| Formula | System | Functional | Remark | Passivation reaction energy (negative if exothermic) exchanging atoms with fcc Al and Si (Fermi level at mid-gap of Si0.75Ge0.25) [eV] |
|---|---|---|---|---|
| a Si dangling bond (backed by two Ge and one O) with Al in place of the Si near the interface of HfO2/SiO2 on Si0.75Ge0.25(001) strained to Si | 0.4 Å into the Si0.75Ge0.25 from interface 4, the lower (001) face of Si0.75Ge0.25 against SiO2 | HSE06 hybrid DFT | one site in one model; a hybrid's energy for a metal is a doubtful reference; not checked against measurements | -0.72 |